DFT results

- tetragonal Mg2CaH6 (P4/mmm, tetragonal): vdW-DF-C09 lowest optical phonon at the zone centre (negative if imaginary) 159.7 cm⁻¹
- tetragonal NiPtCo2 (I4/mmm, tetragonal), -1% biaxial strain in the (100) plane: PET-OMat-S (machine-learned potential) lowest optical phonon at the zone centre (negative if imaginary) 155.4 cm⁻¹
- laitakarite (Bi4Se3), +3% biaxial strain in the (0001) plane, other dimensions held: SevenNet-0+D3(BJ) (machine-learned potential) lowest optical phonon at the zone centre (negative if imaginary) 21.49 cm⁻¹
- hexagonal Ti3GeN2 (P63/mmc, hexagonal): DFT-PBEsol lowest optical phonon at the zone centre (negative if imaginary) 85.14 cm⁻¹, resistivity from phonons at 300 K (in the basal plane) 34.70 μΩ cm, resistivity from phonons at 300 K (along c) 41.47 μΩ cm, electron-phonon coupling constant λ 0.464, electrons' mean free path at 300 K 4.332 nm
- tetragonal NiRuSc2 (P4/mmm, tetragonal), at 10 GPa: hybrid DFT (HSE06) lowest optical phonon at the zone centre (negative if imaginary) 158.8 cm⁻¹
- hexagonal AuBaO2 (P63/mmc, hexagonal), +3.38% shear strain between [0001] and [11-20]: hybrid DFT (HSE06) (remark: doubtful: the cell isn't fully relaxed) lowest optical phonon at the zone centre (negative if imaginary) -582.7 cm⁻¹
- gamma-TaNO, +2.4% biaxial strain in the (100) plane: DFT (r2SCAN) lowest optical phonon at the zone centre (negative if imaginary) 60.69 cm⁻¹, mean electronic relative permittivity 6.783, long-wavelength refractive index (mean over directions) 2.604
- WNbAl10 (P312): DFT-PBEsol lowest optical phonon at the zone centre (negative if imaginary) 124.7 cm⁻¹, resistivity from phonons at 300 K (in the basal plane) 18.79 μΩ cm, resistivity from phonons at 300 K (along c) 36.06 μΩ cm, electron-phonon coupling constant λ 0.215, electrons' mean free path at 300 K 14.22 nm